[optB88-vdW//r2SCAN+rVV10] amorphous HfO2 with 6.7 F per nm², MoO2Cl2 adsorbed, 1.19 nm² cell (remark: not checked against measurements; includes a rearrangement of the surface; one patch of a glass that a learned potential made; the slab has a lower form): molecular adsorption energy (negative if bound) = -1.30 eV
[r2SCAN+rVV10] clean (100)-oriented TiC surface, reaction Ru(EtCp)2 → C14H17Ru* + H* (by C-H scission; Ru(EtCp)2 = bis(ethylcyclopentadienyl)ruthenium) at a full inhibitor layer of butanethiol (bound by BuSH → C4H9S* + H*; 2.5 per nm²), less one molecule per cell,, 1.21 nm² cell (remark: not checked against measurements): reaction energy (from the separated reactants to the adsorbed products) = 0.02 eV
[transition-state theory on r2SCAN+rVV10] non-crystalline SiO2 with 4.1 surface OH groups per square nanometer, reaction O-H* + Cu(dmap)2 → O-Cu(dmap)* + Hdmap (Cu(dmap)2 = bis(1-dimethylamino-2-propoxo)copper) at a full inhibitor layer of (dimethylamino)trimethylsilane (bound by SiMe3(NMe2) + H* → SiC3H9* + C2H7N; 2.8 per nm²), less one molecule per cell,, 1.45 nm² cell, gas at 10 Pa (remark: not checked against measurements; an unconfirmed saddle; one patch of a glass that a learned potential made; the slab has a lower form; with estimated vibrations): log10 of the net rate per site in s⁻¹, ignoring competing reactions (150 °C) = -1.6, log10 of the net rate per site in s⁻¹, ignoring competing reactions (250 °C) = -1.6, log10 of the net rate per site in s⁻¹, ignoring competing reactions (350 °C) = -1.9
[transition-state theory on rev-vdW-DF2//r2SCAN+rVV10] bare Mo(110) surface, reaction [C5H13O2Si]* + Mo(CO)6 → [C5H13O2Si]Mo(CO)5* + CO at a full inhibitor layer of trimethoxy(propyl)silane (bound by Si(nPr)(OMe)3 → SiC5H13O2* + CH2O* + ½ H2; 2.0 per nm²), 1.54 nm² cell, gas at 10 Pa (remark: not checked against measurements; with estimated vibrations): log10 of the rate constant of desorption of the gaseous product in s⁻¹ (250 °C) = -0.1
[transition-state theory on rev-vdW-DF2//r2SCAN+rVV10] clean (100)-oriented TiN surface, reaction RuO4 → RuO3* + O* at a full inhibitor layer of 2,2,6,6-tetramethyl-3,5-heptanedione (enol) (bound by Hthd → C11H19O2* + ½ H2; 1.7 per nm²), 1.78 nm² cell, gas at 10 Pa (remark: not checked against measurements; from a constrained structure, not a true saddle; its electronic state is in doubt; no saddle was found; with estimated vibrations): log10 of the reaction probability per collision (250 °C) = 0.0
[transition-state theory on optB88-vdW//r2SCAN+rVV10] bare Cu(111) surface, tris(tert-butoxy)(hydroxy)silane adsorbed on a full inhibitor layer of butanethiol (bound by BuSH → C4H9S* + ½ H2; 6.1 per nm²), 1.48 nm² cell, gas at 10 Pa (remark: not checked against measurements; with estimated vibrations): log10 of the equilibrium fractional coverage by the intact molecule, ignoring reactions (250 °C) = -8.7
[optB88-vdW//r2SCAN+rVV10] bare Pt(111), MoCl5 adsorbed on a full inhibitor layer of butanethiol (bound by BuSH → C4H9S* + ½ H2; 5.4 per nm²), 1.67 nm² cell (remark: not checked against measurements; the adsorbed precursor is ionized, so this holds only at about one per cell): molecular adsorption energy (negative if bound) = -1.38 eV
[transition-state theory on r2SCAN+rVV10] bare Ru(0001) surface, reaction TiBr4 → TiBr4* (between the inhibitors) at a full inhibitor layer of butanethiol (bound by BuSH → C4H9S* + ½ H2; 5.7 per nm²), less one molecule per cell,, 1.57 nm² cell, gas at 10 Pa (remark: not checked against measurements; from a constrained structure, not a true saddle; the adsorbed precursor is ionized, so this holds only at about one per cell; the inhibitors move aside, over an unknown barrier; the top may be a constrained point on the way into the layer; with estimated vibrations): log10 of the prefactor of the reaction from the adsorbed state in s⁻¹ (400 °C) = 12.2, log10 of the rate constant of the reaction from the adsorbed state in s⁻¹ (400 °C) = 3.0
[ωB97M-V//r2SCAN+rVV10] amorphous Si3N4 film surface with NH2 and NH site densities of 4.3 and 4.3 nm⁻², respectively, reaction N-H* + HfCp(NMe2)3 → N-Hf(C5H5)(NMe2)2* + HNMe2 (HfCp(NMe2)3 = (cyclopentadienyl)tris(dimethylamido)hafnium), 1.16 nm² cell (remark: not checked against measurements; its edge-sharing tetrahedra may be unusually reactive; one patch of a glass that a learned potential made; the slab has a lower form): reaction energy (from the separated reactants to the adsorbed products) = -1.23 eV, reaction energy (from the separated reactants to the separated products) = -1.00 eV, desorption energy of the gaseous product = 0.23 eV
[transition-state theory on optB88-vdW//r2SCAN+rVV10] non-crystalline Al2O3 with 7.2 surface OH groups per square nanometer, reaction O-H* + MoO2(acac)2 → O-MoO2(acac)* + Hacac (MoO2(acac)2 = bis(acetylacetonato)dioxomolybdenum) at a full inhibitor layer of acetic acid (bound by AcOH + OH* → C2H3O2* + H2O; 5.4 per nm²), 1.11 nm² cell, gas at 10 Pa (remark: not checked against measurements; crowded by its periodic images; one patch of a glass that a learned potential made; the inhibitors move aside, over an unknown barrier; the reference layer relaxed to a lower form; the slab has a lower form; with estimated vibrations): log10 of the net rate per site in s⁻¹, ignoring competing reactions (150 °C) = -22.4, log10 of the net rate per site in s⁻¹, ignoring competing reactions (250 °C) = -19.0, log10 of the net rate per site in s⁻¹, ignoring competing reactions (350 °C) = -16.7
[transition-state theory on optB88-vdW//r2SCAN+rVV10] OH-terminated a-WO3 (4.1 OH/nm²) as a model for tungsten native oxide, reaction [C4H9O3P]H* + HfCl4 → [C4H9O3P]HfCl3* + HCl at a full inhibitor layer of butylphosphonic acid (bound by BuPO3H2 + OH* → PC4H10O3* + H2O; 1.4 per nm²), less one molecule per cell,, 1.46 nm² cell, gas at 10 Pa (remark: not checked against measurements; one patch of a glass that a learned potential made; with estimated vibrations): log10 of the net rate per site in s⁻¹, ignoring competing reactions (150 °C) = 4.2, log10 of the net rate per site in s⁻¹, ignoring competing reactions (250 °C) = 4.1, log10 of the net rate per site in s⁻¹, ignoring competing reactions (350 °C) = 4.1
[transition-state theory on rev-vdW-DF2//r2SCAN+rVV10] bare Co(0001) surface, reaction Ru(acac)3 → Ru(acac)2* + acac* (Ru(acac)3 = tris(acetylacetonato)ruthenium), 1.47 nm² cell, gas at 10 Pa (remark: this method missed its lab check on sticking probabilities; from a constrained structure, not a true saddle; with estimated vibrations): log10 of the reverse rate constant in s⁻¹ (250 °C) = 3.6
[transition-state theory on optB88-vdW//r2SCAN+rVV10] bare W(110) surface, reaction [C4H9S]* + Al(iBu)3 → iBu* + [C4H9S]Al(iBu)2 (Al(iBu)3 = triisobutylaluminium) at a full inhibitor layer of butanethiol (bound by BuSH → C4H9S* + ½ H2; 6.1 per nm²), less one molecule per cell,, 1.48 nm² cell, gas at 10 Pa (remark: not checked against measurements; from a constrained structure, not a true saddle; the reference layer relaxed to a lower form; with estimated vibrations): log10 of the rate constant of the reaction from the adsorbed state in s⁻¹ (250 °C) = -32.5
[transition-state theory on optB88-vdW//r2SCAN+rVV10] bare C54-TiSi2(001) slab, reaction HfCl4 → HfCl3* + Cl* at a full inhibitor layer of pyridine (bound by pyridine → C5H4N* + H*; 3.8 per nm²), less one molecule per cell,, 1.57 nm² cell, gas at 10 Pa (remark: not checked against measurements; a higher saddle may lie on the way; the product can fall back, so it assumes a further step that takes 1 s; the slab has a lower form; with estimated vibrations): log10 of the net rate per site in s⁻¹, ignoring competing reactions (150 °C) = -17.5, log10 of the net rate per site in s⁻¹, ignoring competing reactions (250 °C) = -14.2, log10 of the net rate per site in s⁻¹, ignoring competing reactions (350 °C) = -11.9
[transition-state theory on rev-vdW-DF2//r2SCAN+rVV10] bare Rh(111), reaction HfCl4 → HfCl3* + Cl* at a full inhibitor layer of butanethiol (bound by BuSH → C4H9S* + ½ H2; 7.0 per nm²), less one molecule per cell,, 0.99 nm² cell, gas at 10 Pa (remark: not checked against measurements; from a constrained structure, not a true saddle; its electronic state is in doubt; r2SCAN+rVV10's magnetism here may be an artefact; the final products' energy is unknown; the inhibitors move aside, over an unknown barrier; the reference layer relaxed to a lower form; the top may be a constrained point on the way into the layer; with estimated vibrations): log10 of the net rate per site in s⁻¹, ignoring competing reactions (150 °C) = -36.7, log10 of the net rate per site in s⁻¹, ignoring competing reactions (250 °C) = -29.7, log10 of the net rate per site in s⁻¹, ignoring competing reactions (350 °C) = -25.0
[transition-state theory on r2SCAN+rVV10 (no better than guessing on published processes)] bare Ru(0001) versus β-Si3N4(0001) with 6.0 Si-H and 6.0 NH per nm², initial uptake of bis(cyclopentadienyl)ruthenium with no inhibitor, precursor at 10 Pa (remark: this method missed its lab check on sticking probabilities; first steps on ideal surfaces, not a film's selectivity; this approach missed its lab check on selectivity; uptake on H-terminated Si3N4 may be too low; uptake on Ru(0001) may be too high): log10 of the uptake rate on Ru(0001) over that on H-terminated Si3N4 (150 °C) = 28.4, log10 of the uptake rate on Ru(0001) over that on H-terminated Si3N4 (250 °C) = 23.7, log10 of the uptake rate on Ru(0001) over that on H-terminated Si3N4 (350 °C) = 20.6